Calculated properties

[r2SCAN+rVV10] bare Cu(111), surface Cu atom (bonded to H and 9 Cu, and to Al of the adsorbate; 0.1 Å above the adsorbate-free surface's top heavy atom) beside intact adsorbed AlHMe2, coverage 1.14 per nm²: bond distance R(Cu–H) = 1.59 Å, shortest Cu–Cu bond length = 2.51 Å, longest Cu–Cu bond = 2.56 Å, Cu–Al bond length to the adsorbate = 2.49 Å